First-principles data

At the PBEsol level, MgHg4SeTe4 in Imm2 shows a ΔH$_f$ of -0.31 eV/atom. At the HSE06 level, K$_2$Ag$_2$TiSe$_4$ in C222 shows a ΔH$_f$ of -1.05 eV/atom. At the RPA@r2SCAN level, Ti$_4$AlC$_2$Se in P$\bar{6}$m2 shows a ΔH$_f$ of -0.93 eV/atom. According to PET-OMat-S (machine-learned potential), ZrFe6Ge4Si2 in P6/mmm has a ΔH$_f$ of -0.36 eV/atom. According to MACE-MPA-0 (machine-learned potential), K$_3$Ba$_6$Bi$_2$SbO$_3$ in C2/m has a ΔH$_f$ of -1.47 eV/atom. At the PBEsol level, MgCd$_2$SSe$_2$ in Imm2 shows a ΔH$_f$ of -0.82 eV/atom. According to PET-OMAD-S (machine-learned potential), La2Sc3GaN6 in Pm has a ΔH$_f$ of -1.31 eV/atom. At the rev-vdW-DF2 level, ordered InSbS$_{1.5}$Te$_{1.5}$ in P2/m shows a ΔH$_f$ of -0.31 eV/atom. According to r²SCAN, SrIrIn in Pnma has a ΔH$_f$ of -0.45 eV/atom. According to r²SCAN, NbCo in R$\bar{3}$m has a ΔH$_f$ of 0.29 eV/atom. At the r²SCAN level, PbIr$_2$S$_6$ in P$\bar{3}$1m shows a ΔH$_f$ of -0.30 eV/atom. According to LDA, chalcopyrite AgInSe$_2$ has a ΔH$_f$ of -0.33 eV/atom. Measurements on it find a formation enthalpy of -241.8 kJ/mol. At the MACE-MPA-0 (machine-learned potential) level, Cd2Ta2O7 in C2/m shows a ΔH$_f$ of -2.38 eV/atom. At the vdW-DF level, Zn$_7$Se$_6$Te in R3m (remark: doubtful: it includes the strain energy of another functional's geometry) shows a ΔH$_f$ of -0.64 eV/atom. At the r2SCAN+rVV10 level, V3AlN2 in P63/mmc shows a ΔH$_f$ of -1.01 eV/atom. According to SCAN+rVV10, PdIn$_2$ in I4/mcm has a ΔH$_f$ of -0.43 eV/atom.